{"compound": "Al₂RuWTi", "space_group": "I4mm, #107", "system": "+2% [100] uniaxial strain, lateral dimensions fixed", "method": "LAK", "density of electronic states g(E) within roughly 0.2 eV on either side of the Fermi level [states/eV per atom]": 0.648}